In3PtIr2Mg3 [P-62m]
functional: DFT-PBEsol
D(E) averaged from about 0.2 eV below to about 0.2 eV above EF: 0.442 states/eV per atom
Hill shear modulus: 46.62 GPa
polycrystalline Young's modulus (Hill): 123.6 GPa
single-crystal elastic constant C11: 200.6 GPa
single-crystal elastic constant C12: 99.23 GPa
single-crystal elastic constant C13: 86.41 GPa

TiTa2Mo3 [Cmm2]
functional: SOGGA
D(E) averaged from about 0.2 eV below to about 0.2 eV above EF: 1.009 states/eV per atom

Cu2RhTa [I4/mmm]
functional: PBEsol+SOC
D(E) averaged from about 0.2 eV below to about 0.2 eV above EF: 0.630 states/eV per atom
average band velocity magnitude at EF: 3.566 10⁵ m/s

Ti4RhAu [P4/mmm]
functional: WC
D(E) averaged from about 0.2 eV below to about 0.2 eV above EF: 0.571 states/eV per atom

Y4P3Se [I4/mmm]
functional: LAK
D(E) averaged from about 0.2 eV below to about 0.2 eV above EF: 0.210 states/eV per atom

SnCu2Au3 [R32]
functional: DFT (r2SCAN)
D(E) averaged from about 0.2 eV below to about 0.2 eV above EF: 0.359 states/eV per atom
ħω_p (directional average): 5.704 eV
in-plane Drude plasma frequency: 5.421 eV
Drude plasma frequency for light polarized along c: 6.233 eV
ρ × λ (directional average): 13.13 10⁻¹⁶ Ω m²
basal-plane ρλ: 14.66 10⁻¹⁶ Ω m²

AuVTi2 [P4_2/mmc]
functional: DFT-PBEsol
D(E) averaged from about 0.2 eV below to about 0.2 eV above EF: 0.788 states/eV per atom
Hill shear modulus: 92.32 GPa
polycrystalline Young's modulus (Hill): 234.8 GPa
single-crystal elastic constant C11: 316.8 GPa
single-crystal elastic constant C12: 91.47 GPa
single-crystal elastic constant C13: 95.06 GPa

CoRuTiP2 [I-4m2]
functional: hybrid DFT (HSE06)
D(E) averaged from about 0.2 eV below to about 0.2 eV above EF: 0.354 states/eV per atom

AgPtNb6 [Pm-3]
functional: mBEEF
D(E) averaged from about 0.2 eV below to about 0.2 eV above EF: 1.111 states/eV per atom

PbNi4Sc [Cmmm]
functional: DFT (r2SCAN)
D(E) averaged from about 0.2 eV below to about 0.2 eV above EF: 0.881 states/eV per atom

MoTaNb2 [C2/m], on the lattice of Nb2WMo
functional: r2SCAN+SOC
D(E) averaged from about 0.2 eV below to about 0.2 eV above EF: 1.105 states/eV per atom
average band velocity magnitude at EF: 5.426 10⁵ m/s

SnZn6Y2 [P-3m1]
functional: DFT (r2SCAN)
D(E) averaged from about 0.2 eV below to about 0.2 eV above EF: 0.581 states/eV per atom

AlV5 [Cmmm], at 10 GPa
functional: DFT-PBEsol
D(E) averaged from about 0.2 eV below to about 0.2 eV above EF: 0.968 states/eV per atom

InSc4C2S [P-6m2]
functional: DFT (r2SCAN)
D(E) averaged from about 0.2 eV below to about 0.2 eV above EF: 0.233 states/eV per atom

HfRhCuSi2 [I-4m2]
functional: DFT-PBEsol
D(E) averaged from about 0.2 eV below to about 0.2 eV above EF: 0.430 states/eV per atom
Hill shear modulus: 67.58 GPa
polycrystalline Young's modulus (Hill): 180.8 GPa
single-crystal elastic constant C11: 220.3 GPa
single-crystal elastic constant C12: 163.7 GPa
single-crystal elastic constant C13: 153.6 GPa

Re3Si [Pm-3n]
functional: HISS
D(E) averaged from about 0.2 eV below to about 0.2 eV above EF: 0.689 states/eV per atom

Mo8Ta [I4/mmm], +1.5% shear strain between [001] and [100]
functional: hybrid DFT (HSE06)
D(E) averaged from about 0.2 eV below to about 0.2 eV above EF: 0.392 states/eV per atom
total energy per atom referenced to zero strain: 1.016 meV/atom
shear stress: 1.498 GPa

La3Ca [P-6m2], on the lattice of CaY3
functional: DFT (r2SCAN)
D(E) averaged from about 0.2 eV below to about 0.2 eV above EF: 1.532 states/eV per atom
ħω_p (directional average): 3.135 eV
in-plane Drude plasma frequency: 3.616 eV
Drude plasma frequency for light polarized along c: 1.827 eV
ρ × λ (directional average): 15.29 10⁻¹⁶ Ω m²
basal-plane ρλ: 11.91 10⁻¹⁶ Ω m²

ErSi2 [P6/mmm]
functional: PBEsol+SOC
remark: not the ground state
D(E) averaged from about 0.2 eV below to about 0.2 eV above EF: 2.412 states/eV per atom
largest single-site spin moment (m_max): 2.237 μB
maximum absolute site-resolved orbital moment m_orb: 3.287 μB

TiWCoCu [Pmmm], +2% uniaxial strain along [001], other dimensions held
functional: hybrid DFT (HSE06)
D(E) averaged from about 0.2 eV below to about 0.2 eV above EF: 0.646 states/eV per atom
average band velocity magnitude at EF: 4.626 10⁵ m/s

CuRh [I4_1/amd]
functional: DFT (r2SCAN)
D(E) averaged from about 0.2 eV below to about 0.2 eV above EF: 1.245 states/eV per atom
average band velocity magnitude at EF: 2.310 10⁵ m/s
ħω_p (directional average): 3.992 eV
in-plane Drude plasma frequency: 4.299 eV
Drude plasma frequency for light polarized along c: 3.292 eV
ρ × λ (directional average): 10.12 10⁻¹⁶ Ω m²

CdMn4Nb [F-43m], on the lattice of NbMn4In
functional: DFT (LDA)
D(E) averaged from about 0.2 eV below to about 0.2 eV above EF: 1.480 states/eV per atom
spin polarization ratio near the Fermi energy: 22.94 %
largest single-site spin moment (m_max): 0.300 μB

Al5Ga3 [Cmmm]
functional: DFT (LDA)
D(E) averaged from about 0.2 eV below to about 0.2 eV above EF: 0.401 states/eV per atom

C54 TiGe2 [Fddd], -1% biaxial strain in the (001) plane
functional: DFT-PBEsol
D(E) averaged from about 0.2 eV below to about 0.2 eV above EF: 0.364 states/eV per atom
total energy per atom referenced to zero strain: 2.496 meV/atom
mean biaxial stress (tension positive): -2.602 GPa